Q: What does r²SCAN+D3(BJ) give for C18H22As2O4 [P-1, no. 2] (remark: doubtful)?
A: The hole effective mass (harmonic mean over directions) is 3.115 m_0.

Q: What does r2SCAN give for V5MoC4 [P4/m, no. 83]?
A: The formation enthalpy is -0.35 eV atom⁻¹.

Task: estimate the HSE06 result for AuPd2CoSn2 [P3m1, no. 156].
Answer: lowest zone-centre optic mode frequency (negative when imaginary) 71.89 1/cm

Task: estimate the r²SCAN+D3(BJ) result for GeH3Cl [Cmc2_1, no. 36] (4 GPa) (remark: without LO-TO splitting).
Answer: ω_max(Γ) 2296 1/cm

Q: What does optPBE-vdW give for C16H6F4N2O2 [P2_1/c, no. 14] (2 GPa)?
A: The conduction-band effective mass is 4.00 m_0.

Q: What does PBEsol give for AgIn4 [R-3m, no. 166]?
A: The electronic density of states near the Fermi level (within about 0.2 eV) is 0.446 states/eV per atom, the elastic constant C11 is 49.06 GPa, the elastic constant C12 is 47.01 GPa, the elastic constant C13 is 48.83 GPa, the elastic constant C33 is 58.17 GPa and the elastic constant C44 is -0.25 GPa.

Task: estimate the PBEsol result for Hf5In2Sn [I4/mmm, no. 139].
Answer: electronic density of states near the Fermi level (within about 0.2 eV) 0.779 states/eV per atom

Task: estimate the PET-OMat-S (machine-learned potential) result for Pb2Si7C [R3m].
Answer: B0 70 GPa

Q: What does LDA give for Pt3Se2 [R32]?
A: The electronic density of states near the Fermi level (within about 0.2 eV) is 0.373 states/eV per atom.

Task: estimate the r²SCAN+D3(BJ) result for SbOCl3 [C2/m, no. 12].
Answer: mean first-shell distance at the Cl site 2.842 angstrom

Q: What does MACE-MPA-0 (machine-learned potential) give for ErTl3 [Pm-3m, no. 221]?
A: The maximum zone-centre phonon frequency ω_max of the modelled cell is 95.67 1/cm.

Q: What does r2SCAN give for Cs4TaNb3N8 [P-4, no. 81]?
A: The atomic volume is 21.3 Å³ per atom.